1. orthorhombic CuGaS₂ (space group Pmn2₁, orthorhombic), neutral v_S (next to 1 Cu and 3 Ga), 32-atom supercell, referenced to the pure elements: DFT-LDA (remark: doubtful: it includes the strain energy of another functional's geometry) formation energy 3.11 eV
2. trigonal WTiMoS₆ (space group P3m1, trigonal), As_S (site 5 of 6), doped with 16.7% arsenic: optB88-vdW density of states within about 0.4 eV of the Fermi level 0.523 states/eV per atom
3. trigonal B₃P₂Sb (space group P3m1, trigonal), neutral v_P (site 1 of 2), supercell size: 24 atoms: PBE+D3(BJ) computed widest gap near the Fermi level 0.438 eV, computed gap between filled and empty levels 0.438 eV
4. HfZrO4 (space group P-421m), (001) surface, 6.4 Å film: r2SCAN meta-GGA mean distance to the nearest neighbour 1.953 Å, distance between the film's outermost nuclei 4.947 Å, shortest distance between two atoms 1.939 Å
5. orthorhombic In₅AlAs₄P₂ (space group Pmm2, orthorhombic), Sn_In (site 2 of 3), sublattice concentration 1/10: r2SCAN meta-GGA lattice constant a 4.205 Å, lattice constant b 12.83 Å, lattice constant c 5.966 Å, mean distance from the doped site to its 4 nearest neighbours 2.655 Å, change in volume per atom 1.267 %
6. tetragonal TlI (space group I4/mmm, tetragonal), neutral v_I, in-plane strain: +1% biaxial, plane: (001), cell size: 32 atoms, μ_I at the I-rich limit: DFT-LDA (remark: doubtful) formation energy 3.10 eV
7. monoclinic IrCoGeSi(100) slab (space group P2₁, monoclinic), 18.8 Å thick layer: DFT (PBEsol) work function 4.71 eV
8. orthorhombic Pd₂SiGe(010) slab (space group Pmc2₁, orthorhombic), 6.2 Å thick layer: DFT (PBEsol) (remark: doubtful) work function 4.34 eV
9. B2 NiAl (space group Pm-3m): DFT (PBEsol) density of states within about 0.2 eV of the Fermi level 0.427 states/eV per atom, mean Fermi velocity 7.218 10⁵ m/s
10. rhombohedral GaAl₃PAs₃ (space group R3m, rhombohedral): DFT-LDA computed widest gap near the Fermi level 0.973 eV, computed gap between filled and empty levels 0.973 eV
11. InGaTe5 (space group I-4), (100) surface, 4.0 Å film: DFT (PBEsol) (remark: doubtful: the cell's symmetry or starting geometry may have kept it from a lower structure) electron affinity 4.86 eV
12. Cu2SO4 (space group Fddd), sheet, 3 layers: r2SCAN+D3(BJ) ionization potential 5.15 eV
13. Ta (space group Im-3m): DFT (PBE) density of states within about 0.4 eV of the Fermi level 1.320 states/eV per atom
14. tetragonal Al₆AgAu (space group P4/mmm, tetragonal): MACE-MPA-0 (machine-learned potential) volume 16.5 Å³/atom
15. orthorhombic SrCaH₄(010) slab (space group Pmc2₁, orthorhombic), 6.9 Å thick layer: DFT-LDA computed band gap 2.66 eV
16. triclinic Na₂Mn₃O₇ (space group P-1, triclinic), N_O (site 5 of 7), sublattice concentration 1/14: DFT (PBEsol) net spin moment of the cell 17 μB, largest spin moment on one atom 2.358 μB
17. rhombohedral NiPt(11-20) slab (space group R-3m, rhombohedral), 9.3 Å thick layer: DFT-LDA magnetic moment 0.49 μB/atom
18. monoclinic Li₂PbO₃ (space group C2/c, monoclinic): AM05 volume 10.8 Å³/atom
19. tetragonal NbH (space group I4/mmm, tetragonal): DFT (PBEsol) density of states within about 0.2 eV of the Fermi level 0.531 states/eV per atom, mean Fermi velocity 4.730 10⁵ m/s
20. β-MgCl₂, neutral v_Cl, +1% biaxial strain in the (0001) plane, 27-atom supercell: rVV10 net spin moment of the cell 1 μB, largest spin moment on one atom 0.034 μB
21. TaWMoP3 (space group Pm): r2SCAN meta-GGA computed band gap 0.00 eV
22. w-BN, neutral v_B, +1.5% biaxial strain in the (0001) plane, 48-atom supercell: HSE06 hybrid DFT computed widest gap near the Fermi level 4.564 eV, computed gap between filled and empty levels 1.999 eV, net spin moment of the cell 3 μB, largest spin moment on one atom 0.480 μB [measured: undoped BN (hexagonal, P63/mmc): band gap = 6.4 eV (approximate)]
23. cubic MnFe₂O₄ (space group Fd-3m, cubic): DFT (PBE) density of states within about 0.4 eV of the Fermi level 0.672 states/eV per atom, spin polarisation near the Fermi level -80.03 %, largest spin moment on one atom 4.123 μB [measured: ordered moment = 4.6 μB (spinel, for Mn, 4.2 K, tetrahedral A site, neutron diffraction)]
24. rhombohedral B₆P(0001) slab (space group R-3m, rhombohedral), 7.9 Å thick layer: r2SCAN+D3(BJ) electron affinity 4.26 eV
25. Fe3Co (space group Cmmm), (010) surface, 8.1 Å film: DFT (PBEsol) magnetic moment 2.41 μB/atom
26. AlGa3N4 (space group P-43m), B substituting for Al, 1 in 4: DFT-LDA substitution energy 1.88 eV
27. rammelsbergite (NiAs2) (space group Pnnm), (100) surface, 7.0 Å film: DFT (PBEsol) density of states within about 0.2 eV of the Fermi level 0.496 states/eV per atom
28. trigonal Na₃Cl₂I (space group P-3m1, trigonal), Te_I, (0001) biaxial strain ε∥ = +2.4% (ordered-cell indexing), 1 of 4 sublattice sites: RPBE+D3 (remark: doubtful) net spin moment of the cell 0.990 μB
29. rhombohedral MoSiC₂ (space group R3m, rhombohedral): optB88-vdW density of states within about 0.4 eV of the Fermi level 0.492 states/eV per atom
30. ferroelectric LiNbO₃(11-20) slab, 5.1 Å thick layer: vdW-DF-cx (remark: doubtful: it includes the strain energy of another functional's geometry) surface energy 1.22 J/m2
31. hexagonal Li₁₁Mg (space group P-6m2, hexagonal), Cu_Li (site 4 of 6), sublattice concentration 1/44: DFT (PBEsol) substitution energy 0.44 eV
32. tetragonal SnP(100) slab, 9.5 Å thick layer: PW91 (remark: doubtful: it includes the strain energy of another functional's geometry) surface energy 0.58 J/m2